Simulation summary

r2SCAN run on interstitial F atom in the vicinity of the a-HfO₂/a-InGaZn₄O₇ interface, 4.6 Å from interface 1 in a-HfO₂, bonded to 2 Hf for q = +1 and to 3 Hf for q = -1 (remark: one site in one model; includes a wider rearrangement of the stack; involves a charge at which the stack's own anions bond to each other; its depth differs with its charge; the same calculation in HSE06 missed its lab check) finished: thermodynamic transition level ε(+1/-1) relative to the valence band maximum of amorphous InGaZn₄O₇ = 0.53 eV
HSE06 run on N on O's site with added H near the interface of amorphous Al2O3 on amorphous InGaZn4O7, 2.2 Å into the amorphous InGaZn4O7 from interface 1 (remark: one site in one model; a metastable level; the passivant doesn't stay bonded at the defect; its depth differs with its charge; this method missed its lab check) finished: thermodynamic transition level ε(+1/0) relative to the valence band maximum of amorphous InGaZn₄O₇ = 1.24 eV